We ran HISS on the LaTaN2O (010) surface (Pmc2_1) (11.3 Å film) and found that its ionization energy is 5.95 eV.
We ran DFT-PBEsol on the In5NAs3Sb (11-20) surface (R3m) (8.4 Å film) and found that its ionization energy is 4.93 eV.
We ran DFT-HSE06 on the (110) surface of HgZnSe2 (I-42d) (4.2 Å film) and found that its ionization energy is 6.17 eV.
We ran DFT-r2SCAN on the Co2MoSi3 (11-20) surface (R3m) (9.5 Å film) and found that its ionization energy is 4.69 eV.
We ran HSEsol on the ThPo2Br2 (001) surface (C2/m) (13.5 Å film) (remark: doubtful: this k-mesh is coarse for a metal) and found that its ionization energy is 5.09 eV.
When the (100) surface of CuIn2AsSe2 (I-4m2) (8.4 Å film) is calculated with r²SCAN+D4, the ionization energy is 4.75 eV.
When the (001) surface of CaBi2O4 (C2/m) (12.2 Å film) is calculated with DFT-PBEsol, the ionization energy is 5.62 eV.
When the (110) surface of MgO2 (Pa-3) (6.8 Å film) is calculated with DFT-PBEsol, the ionization energy is 5.18 eV.
We ran MVS on the (001) surface of GaP (P42/mnm) (7.7 Å film) and found that its ionization energy is 6.03 eV. Measurements on GaP (F-43m) find an ionisation energy of 6.01 eV.
We ran HLE17 on the (11-20) surface of BeZnTe2 (P3m1) (10.3 Å film) and found that its ionization energy is 6.62 eV.
When the (101) surface of Sr2SbBr (I41/amd) (11.6 Å film) is calculated with HISS+SOC, the ionization energy is 3.36 eV.
We ran DFT-HSE06 on the Y2VAsO8 (100) surface (I-4m2) (7.1 Å film) and found that its ionization energy is 8.52 eV.